Calculated properties

| formula | space group | case | functional | remark | result |
|---|---|---|---|---|---|
| SiO$_{2}$(101) surface in the α-cristobalite phase with a silanol number of 4.9 OH/nm² (single silanols) | - | etch step (*NH)Si(CH3)3 + HF(g) → *NH2 + SiF(CH3)3(g) (HF breaking the last Si-N back bond), 1.63 nm² cell | HSE06-D3(BJ)//r²SCAN+rVV10 with a CCSD(T) cluster correction | r2SCAN+rVV10 missed its lab check on barriers; a higher saddle may lie on the way; the saddle covers only a later part of the step; the saddle covers only part of the step | energy barrier for the back reaction from the adsorbed product complex 0.99 eV |
| bare zinc-blende ZnS(110) | - | C atom (bonded to 2 H, C and S) of intact adsorbed EtSH, coverage 0.82 per nm² | HSE06 ΔSCF on r²SCAN+rVV10 geometries | its lab check passed, but had no case like this | E$_{B}$(C 1s) (adsorbate-free surface E$_{vac}$ = 0, calibrated to one experimental line) 291.15 eV |
| clean (110) surface of GaAs | - | surface As atom (bonded to 3 Ga, and to Si of the adsorbate; 0.4 Å below the adsorbate-free surface's top heavy atom) beside reacted Si2Cl6 (split into Cl5Si2 (on As) and Cl (on Ga)), coverage 0.74 per nm² | PBEsol ΔSCF on r²SCAN+rVV10 geometries | its lab check passed, but had no case like this; other products may be lower | As 3d5/2 core-level shift with respect to the substrate line 0.45 eV |
| C at an interstitial site near the interface between (0001)-oriented 4H-SiC and its Al$_{2}$O$_{3}$ overlayer | - | 3.1 Å into the amorphous Al2O3 from interface 1, the Si face, (0001), of 4H-SiC against Al2O3, bonded to 1 Al + 2 O at charge +2, bonded to 4 Al at charge -4 | DFT-HSE06 | one site in one model; the defect moves or rebonds away from this site; its depth differs with its charge | integrated spin density in charge state -4 0.00 Bohr magnetons; shortest bond distance from the C atom, to a neighbouring Al, charge state -4 1.855 angstrom; IAO charge of the C atom, charge state -4 -1.33 e |
| bare hexagonal La2O3(0001) | - | O atom (bonded to H and C, and to La of the surface; donating an H bond to O) of intact adsorbed acetylacetone (enol), coverage 0.83 per nm² | r²SCAN ΔSCF on r²SCAN+rVV10 geometries | not checked against measurements; at best metastable, as a reacted form is lower | initial-state part of the O 1s shift (relative to O bonded to H and C in gaseous Hacac) -0.81 eV |
| gaseous Ru(CO)2(tBu-dad)⁻ | - | doublet, anion of: dicarbonyl(1,4-di-tert-butyl-1,4-diazabutadiene)ruthenium | ωB97X-D3(BJ) | - | stockholder (Hirshfeld) charge on Ru 0.11 e; Hirshfeld fragment charge of each CO ligand -0.31 e; Hirshfeld charge on the 1,4-di-tert-butyl-1,4-diazabutadiene ligand -0.49 e; Hirshfeld ρ$_{s}$(Ru) -0.04; ρ$_{spin}$ per CO ligand (Hirshfeld) 0.06; Hirshfeld spin population on the 1,4-di-tert-butyl-1,4-diazabutadiene ligand 0.92 |
| rearranged form of fluorinated α-Al2O3(1-102), with terminal F and bridging F, after replacing 0.8 O per nm² by 2 F each | - | reaction O(surface) + 2 HF(g) → 2 F(surface) + H2O(g), 1.22 nm² cell | RPA@PBEsol//r²SCAN+rVV10 | not checked against measurements; a rebuilt layer, which a real surface needn't reach | avg. reaction energy, zero to current coverage -1.43 eV |
| MgO | - | pair made of a nitrogen-on-oxygen substitution and a titanium-on-magnesium substitution, charge 0, spin 1/2, about C4v symmetry | DD-PBE0 on HSE06 geometries | - | combined contribution of all magnesium atoms to the net spin magnetisation 0.01 electrons; combined contribution of all nitrogen atoms to the net spin magnetisation -0.03 electrons; combined contribution of all oxygen atoms to the net spin magnetisation 0.11 electrons; combined contribution of all titanium atoms to the net spin magnetisation 0.91 electrons |
| single Re adatom on a WS$_{2}$ monolayer | - | - | HSE06+D3(BJ)//r²SCAN+rVV10 | the same calculation in r2SCAN+rVV10 missed its lab check on metal adatoms; the adatom is metastable, as it's lower once it enters or rearranges the surface | E$_{ads}$ (vs. isolated atom, negative = bound) -1.075 eV |
| layered hexagonal (held flat) GaN with Be on 16.7% of the cation sites and Ti on 16.7% of the cation sites | - | stress-free, one quasi-random Ga32Be8Ti8N48 cell | r²SCAN+rVV10 | - | crystal volume per cation-sublattice site 21.27 Å³; c/a 1.429 |
| Sr-substituted polar orthorhombic Hf$_{0.5}$Zr$_{0.5}$O$_{2}$ with Sr on 3.12% of cation sites and 1.56% of the O sites vacant to compensate it | - | (111) film at +1% biaxial strain, one quasi-random Zr16Hf15SrO63 cell, uniform polarization reversal with oxygen crossing the cation planes, through Pbcm | DFT-r2SCAN | the same calculation in r2SCAN+rVV10 missed its lab check; real films switch at far lower fields | intrinsic E$_{c}$ from the steepest slope of the path (forward) 18.3 MV/cm; intrinsic coercive field from max. dE/dP along the path, backward switching 17.1 MV/cm |
| InN (P63mc) with Sn on 2.78% of the In sites (8.9×10²⁰ cm⁻³) | - | periodic array of neutral dopants, at the undoped r2SCAN lattice, no spin-orbit coupling | DFT-r2SCAN | not checked against measurements | number of free electrons per dopant atom 1 |
| ZrO$_{2}$ | P4$_{2}$/nmc, No. 137 | tetragonal structure, in tension along [100], other stresses relaxed | RPBE | - | σ$_{true}$ (tension, ε = 1%) 1.63 GPa |
| amorphous Al2O3 on amorphous InGaZnO4 | - | O atom (bonded to 3 Ga at 1.88 to 1.98 Å; 2.3 Å from the defect's centre; 4.1 Å into the amorphous InGaZnO4 from the interface) at N on O's site with added H (charge +5; spin moment 1 μB; 3.7 Å into the amorphous InGaZnO4 from the interface) in a stack | PBEsol ΔSCF on HSE06 geometries | atoms' shifts narrowly missed their lab check; one small model of the interface; includes a wider rearrangement of the stack; an unsure alignment; atoms move off their sites | O 1s ΔBE (initial-state part, ref. mean BE inside a-InGaZnO$_{4}$ without the defect) 1.27 eV; core-hole relaxation contribution to the O 1s chemical shift vs. the defect-free a-InGaZnO$_{4}$ interior average 0.35 eV |
| monolayer GaSe-type InTe on a polar monolayer of α-In2Se3-type Ga2Se3 | - | √3×√3 on 2×2 cells, rotated by 30°, the polar layer strained to fit, as the polar layer's dipole switches from away from GaSe-type InTe to toward it | rev-vdW-DF2 | not checked against measurements | variation of the out-of-plane electrostatic potential step Δφ (upper vacuum minus lower vacuum) 2.101 V; change in the mean electrostatic potential at GaSe-type InTe's atoms relative to the polar layer's 0.980 V |
| otherwise H-covered Si(001)-2×1 | - | reaction F* + H* → HF(g) (recombinative desorption) at facing atoms of two dimer rows (Si-F and Ge-H), 2.36 nm² cell | r²SCAN+rVV10 | not checked against measurements; a state with two lone dangling bonds may have a lower, spin-polarized form | reaction energy to the separated products 3.07 eV; ΔE$_{r}$ to the adsorbed state, before desorption 2.91 eV; desorption energy E$_{des}$ of the gaseous product 0.16 eV |
| amorphous multicomponent oxide with In, Ga and Zn cations in a mole ratio of 3:1:1 | - | In atom (bonded to 6 O at 2.03 to 2.64 Å), defect-free, quenched sample 7 | DFT-r2SCAN | such values missed their lab check, which had only other elements; a learned potential made the glass | ¹¹⁵In NMR quadrupolar coupling parameter C_Q 207 MHz; η$_{Q}$ 0.30 |
| substitutional N on the O site in amorphous Ga-Zn-O (Ga:Zn = 2:1) | - | at an O site originally bonded to Ga at 1.80 Å, Ga at 1.84 Å, Zn at 2.13 Å | DFT-HSE06 | a learned potential made the glass; not checked against measurements, and a related check on crystals missed; one site in one model | (+1/-1) thermodynamic transition level above the valence band edge 1.54 eV |
| Si | - | pair made of a substitutional aluminum dopant and a substitutional platinum dopant, in its lowest form at each charge | DD-r²SCAN | - | (+1/0) thermodynamic transition level above the valence band edge 0.34 eV; pressure coefficient of ε(+1/0) − E$_{V}$ -2 meV/GPa; pressure coefficient of the energy separation from the (+1/0) level up to the CBM -15 meV/GPa |
| GaAlSb2 | P-4m2 | Fe on Al's site, an ordered alloy, in the growth that favours it most, with chemical potentials relative to the elements of -0.1 eV for Fe and -0.48 eV for Al | r²SCAN+rVV10 with HSE06 band edges | the defect may not keep this charge in a larger cell; not checked against measurements | formation energy (charge +1, Fermi level at VBM) 1.57 eV |
| Mo(acac)3 on Mo(110) with 11.4 preadsorbed Si atoms per nm² | - | 1.75 nm² cell, acac: acetylacetonate | r²SCAN+rVV10//rev-vdW-DF2 | the same calculation in rev-vdW-DF2 missed its lab check on clean surfaces; it binds differently on the clean surface | ΔE$_{ads}$ relative to the clean surface (positive = weaker adsorption) 5.21 eV |
| diffusion of the pair of substitutional S and a vacancy on Al sites along the coincidence interface of Al-terminated θ-CuAl2(001) with TiN(001) | - | matched at 1:4 surface cells, rotated by 0°, TiN strained by 0.3% and 0.3% | DFT-r2SCAN | this method missed its lab check; an idealized interface | migration barrier E$_{m}$, [010] direction 1.06 eV; migration barrier E$_{m}$, [$\bar{1}$00] direction 1.06 eV; excess migration barrier over bulk for the easiest direction 0.16 eV; migration barrier in the easiest direction minus the bulk's, plus the segregation energy -0.64 eV |
| single interstitial Ta atom in a-TaN | - | relaxed from the largest voids, mean over sites | RPBE on r²SCAN geometries | the same calculation in r2SCAN missed its lab check; a learned potential made the glass; other atoms move most in some hops; an estimate, as the glass settled further at some sites; single hops understate the barrier to diffusion | solution energy at the saddle point of the lowest-barrier hop, relative to bulk Ta 2.33 eV |
| interstitial H in amorphous In-W-O with an In/W atomic ratio of 5/1 | - | mean over samples | DFT-HSE06 | a learned potential made the glass; the activation energy is too high, to judge by measurements on In-Ga-Zn oxides | activation energy for long-range migration out of the deepest trap site, charge +1 1.39 eV |
| Ge substituted at the Zr position in non-crystalline Ru$_{50}$Zr$_{50}$ | - | mean over sites | DFT-r2SCAN | not checked against measurements; a learned potential made the glass; only 1 site gave a value | substitution energy relative to bulk Ge and bulk Zr 0.78 eV |
| 4H-SiC | - | rhenium-on-silicon substitution, in its lowest form at each charge | DFT-r2SCAN | its two charges lie on unlike sites or axes; not checked against measurements | (+1/0) thermodynamic transition level above the valence band edge 1.61 eV; pressure coefficient of ε(+1/0) − E$_{V}$ 3 meV/GPa; pressure coefficient of the energy separation from the (+1/0) level up to the CBM -1 meV/GPa |
| reaction RhO(Cp)* → RhO* + (Cp)* on Rh(100) | - | - | rev-vdW-DF2 | this method missed its lab check; a bond is so stretched that an adsorbate may be little more than its pieces | barrier height from the adsorbed reactant to the transition state 0.65 eV |
| adsorbate-free Cu(111) | - | reaction Me* → CH2* + H* (ligand's decomposition on a metal; following CH4 → Me* + H), 0.88 nm² cell | RPBE//r²SCAN+rVV10 | not checked against measurements | reaction energy, E(products) − E(reactants) 0.96 eV; reaction energy to the product at the most stable site found 0.95 eV |
| monoclinic HfO$_{2}$ | - | cadmium-on-hafnium substitution, charge -1, spin 1/2, about C1 symmetry, nucleus: O with 2 Hf at 1.98 to 2.04 Å and 1 Cd at 2.15 Å, 2.76 Å from the atom with the most spin | r²SCAN on HSE06 geometries | this charge is never the stable one; in a test radical the isotropic part was over 25% off the all-electron value | isotropic ¹⁷O HFCC -13.9 MHz; ¹⁷O anisotropic HFCC A$_{aniso}$ (A∥ = A$_{iso}$ + 2A_aniso) -8.43 MHz |
| m-phase ZrO$_{2}$ (P21/c) containing zinc at 6.25% and tungsten at 6.25% of all cations | - | stress-free, one quasi-random Zr28Zn2W2O64 cell | DFT (LDA) | not checked against measurements | theoretical VBM–CBM gap (counting any defect levels) 2.5 eV |
| Ru at the coincidence interface of Rh(111) with Ta-terminated WC-type TaN(0001) | - | one solute atom per 1.00 nm², matched at 16:13 surface cells, rotated by 13.9°, TaN strained by 1.5% and 1.5% | DFT-PBEsol | the same calculation in r2SCAN missed its lab check; an idealized interface, with no sites tried inside the TaN; the conductor would break within itself first | change in ideal work of separation per segregant atom, Rice-Wang thermodynamic model, segregant on the Rh fracture surface (negative if embrittling) -0.16 eV |
| atom of zirconium in place of silicon at the coincidence boundary between Si-terminated (111) CoSi$_{2}$ and Ta-terminated (0001) TaN of the WC structure type | - | one solute atom per 0.86 nm², matched at 7:12 surface cells, rotated by 10.9°, TaN strained by -2.2% and -2.2% | RPBE | not checked against measurements; an idealized interface, with no sites tried inside the TaN | ΔE$_{seg}$ for the lowest-energy segregation site, bulk CoSi$_{2}$ substitutional reference (negative = attractive) -1.33 eV |